| Compound | Symmetry | Functional | Calculated density [g/cm³] | Average nearest-neighbor distance ⟨d_NN⟩ [Å] | Length of lattice vector a [Å] | Lattice constant b [Å] | Unit cell dimension c [Å] | Average nearest-neighbor distance around Ge (CN = 4) [Å] |
|---|---|---|---|---|---|---|---|---|
| SrMn2SiGe | Cmcm | r²SCAN | 4.899 | 2.702 | 6.091 | 10.91 | 6.085 | 2.594 |